First-principles data

rock-salt MgSe (space group Fm-3m, No. 225); r2SCAN+rVV10; mean longitudinal optical phonon energy ħω_LO: 40 meV; static dielectric constant ε0 in the Fröhlich polaron model: 16.3
tetragonal magnesium zinc selenide (MgZnSe2) (space group I-42d, No. 122); r2SCAN+rVV10; mean longitudinal optical phonon energy ħω_LO: 36 meV; static dielectric constant ε0 in the Fröhlich polaron model: 7.9